A C atom (in C7H5CoO2; bonded to H, 2 C and Co; one of 5 alike) of reacted CoCp(CO)2 (inserted into a surface Si-O bond) on surface of dried amorphous SiO<sub>2</sub>, with exposed Si atoms under strain and 1.4 free OH per square nanometre (adsorbate coverage of 0.69 per nm²) was studied in r2SCAN ΔSCF on r2SCAN+rVV10 geometries (remark: not checked against measurements; one small patch, and a learned potential made the glass; the surface is metastable, as it has a lower form; other products may be lower), where its core-level C 1s binding-energy shift (relative to C bonded to H, 2 C and Co in gaseous CoCp(CO)2) equals 0.15 eV. A C atom (bonded to 2 H, N and C) of intact adsorbed HNEtMe on non-crystalline HfO<sub>2</sub> carrying 6.7 OH per nm² of surface (adsorbate coverage of 0.84 per nm²) was studied in HSE06 ΔSCF on r2SCAN+rVV10 geometries (remark: not checked against measurements; one small patch, and a learned potential made the glass), where its core-level C 1s binding-energy shift (relative to C bonded to 2 H, N and C in gaseous HNEtMe) equals -0.62 eV. A C atom (bonded to 3 H and C; one of 3 alike) of intact adsorbed tBuCOOH on Ru(0001) surface with a 1/4 ML p(2×2) oxygen adlayer in hcp hollow sites (adsorbate coverage of 0.99 per nm²) was studied in RPBE ΔSCF on r2SCAN+rVV10 geometries (remark: not checked against measurements; the hole is probably overscreened in this small cell; a charge-transfer final state, so the main line may lie higher), where its core-level C 1s binding-energy shift (relative to C bonded to 3 H and C in gaseous tBuCOOH, a mean over 3 such atoms, after adding the adsorbate-free surface's work function) equals -0.03 eV. Within HSE06 ΔSCF on r2SCAN+rVV10 geometries, a C atom (bonded to 3 C and Pt) of intact adsorbed Pt(MeCp)Me3 on a-Al<sub>2</sub>O<sub>3</sub> with F coverage of 7.2 nm⁻² (adsorbate coverage of 0.90 per nm²) (remark: not checked against measurements; one small patch, and a learned potential made the glass; the surface is metastable, as it has a lower form) is found to have a core-level C 1s binding-energy shift (relative to C bonded to 3 C and Pt in gaseous Pt(MeCp)Me3) of 0.81 eV. Within HSE06 ΔSCF on r2SCAN+rVV10 geometries, a C atom (bonded to O and 2 C, and to O of the surface) of intact adsorbed acetone on hydroxylated (-111) surface of monoclinic ZrO<sub>2</sub> with 4.5 bridging OH groups per nm² (adsorbate coverage of 0.75 per nm²) (remark: not checked against measurements; a bond of the surface opens) is found to have a core-level C 1s binding-energy shift (relative to C bonded to O and 2 C in gaseous acetone) of -1.26 eV.